[r2SCAN] PbGeAs2 (I-42d): a-axis length = 6.997 Å, cell length c = 8.676 Å, density ρ = 6.719 g/cm³, avg. NN distance r_NN = 2.577 Å